Computed values

Crystal & Theory & Normal stiffness [GPa/nm] & Shear stiffness [GPa/nm] & Gap between the layers' outermost nuclei [Å] \\
\hline
bilayer CoTe2 & r2SCAN+rVV10 & 108 & 25.0 & 2.91 \\